r2SCAN run on trivalent silicon center (three Si-Si back bonds) plus added oxygen near the (001) Si/HfSiO₄ boundary, 0.6 Å into the Si from interface 2, the lower (001) face of Si against HfSiO4 (remark: one site in one model; shallow levels aren't counted; a lower structure may be missing; the passivant also bonds to other atoms; includes a wider rearrangement of the stack) finished: stable charge state throughout the Si band gap = -1 e
HSE06 run on near-interface V_O at Si(001)/SiO₂, interface model 3, 5.6 Å into the amorphous SiO2 from interface 1 (remark: one site in one model; shallow levels aren't counted) finished: stable charge state throughout the Si band gap = 0.00 e